Calculated properties

BEEF-vdW gives IrAsTe (Pca21) an E_form of -0.37 eV/atom.
AFQMC predicts that SrTlSCl (R3m) has a cohesive energy of 3.918 eV/atom.
HSE06 hybrid DFT predicts that Ir2CuZn5 (I4/mmm) has an E_form of -0.24 eV/atom.
r2SCAN meta-GGA predicts that RbKZnSn (P21/m) ((001)-plane biaxial strain: +3.6%, cell clamped out of plane) has a strain energy per atom of 8.304 meV per atom and a mean biaxial stress (tension positive) of 0.906 GPa.
GAM predicts that CsScCdBr6 (P312) (remark: doubtful) has a hole effective mass m_h* harmonically averaged over directions of 3.077 mₑ.
DFT-LDA gives CsSrTlCl6 (P312) (remark: doubtful: it includes the strain energy of another functional's geometry) an E_form of -1.76 eV/atom.
DFT-LDA predicts that NaAgC2 (P4/mmm) has an incompressibility of 51 GPa.
DFT-LDA gives β-TiBr3 (P63/mcm) a net spin moment of 0.00 μ_B/atom.
PET-MAD-S 1.6 (machine-learned potential) predicts that AuPd2In (P4/mmm) has an incompressibility of 124 GPa.
r2SCAN meta-GGA predicts that NbMn4Cd (F-43m) has a net spin moment of 2.16 μ_B/atom.
PET-OMat-S (machine-learned potential) predicts that Au8SnSi (P-42m) has a volume of 20.2 A^3/atom.
GGA-PBEsol gives AgPbInS3 (Cm) a lowest optical-branch frequency at the BZ center (negative for an imaginary mode) of 31.09 cm^-1, an ε_∞ (isotropic average) of 7.818 and a n_avg (long-wavelength limit, mean over directions) of 2.796.
TASK predicts that Na2SrSnS4 (I-42m) has a hole effective mass m_h* harmonically averaged over directions of 1.012 mₑ.
MACE-MPA-0 (machine-learned potential) predicts that Ag2SbGaO4 (P-3m1) has a stiffness matrix element C44 of 15.98 GPa, a Poisson's ratio (Voigt–Reuss–Hill average) of 0.385, a longitudinal sound velocity v_l (polycrystalline) of 4.503 km/s, a transverse acoustic velocity v_T in polycrystalline form of 1.949 km/s and an elastic Debye temperature θ_D of 267.1 K.
GGA-PBEsol predicts that GaAl2AsBi2 (P3m1) has a Voigt–Reuss–Hill shear modulus of 24.63 GPa, an aggregate Young's modulus Y (VRH) of 63.24 GPa, a stiffness matrix element C11 of 83.46 GPa, a stiffness matrix element C12 of 35.16 GPa, a stiffness matrix element C13 of 24.53 GPa and a stiffness matrix element C33 of 104.2 GPa.
Measurements on unstrained BaB2SnO6 (R-3) find a static permittivity of 8.5 (low-temperature cofired ceramic). GGA-PBEsol predicts that dolomite-type BaB2SnO6 ((0001) in-plane biaxial strain of -1%) has a static dielectric constant of 10.7.
GGA-PBEsol predicts that AuAs3O8 (C2/m) has a lowest optical-branch frequency at the BZ center (negative for an imaginary mode) of -84.31 cm^-1.
HSE06 hybrid DFT gives RuNi2Cu (P-6m2) an E_form of 0.23 eV/atom.
evGW0@r2SCAN gives Sr4ZnCdBi4 (Cm) a computed E_g of 0.37 eV.
HSE06 hybrid DFT predicts that AlB2-type titanium diboride has an electronic density of states near the Fermi level (within about 0.4 eV) of 0.114 states/eV per atom.
r2SCAN+D3(BJ) predicts that TaSe2 (P-6m2) (-2% biaxial strain in the (0001) plane) has a lowest optical-branch frequency at the BZ center (negative for an imaginary mode) of 14.72 cm^-1.
GGA-PBEsol gives Li2MgIn (Fm-3m) a room-temperature resistivity of 9.1 μΩ-cm.
SCAN0 predicts that Mn2CdHgS3Se (Pm) (lattice fixed to that of Zn2CdHgS3Se) has a computed E_g of 2.23 eV.
DFT-LDA gives W3MoSe8 (P-6m2) a computed smallest valence-to-conduction band gap at the same k-point of 1.353 eV.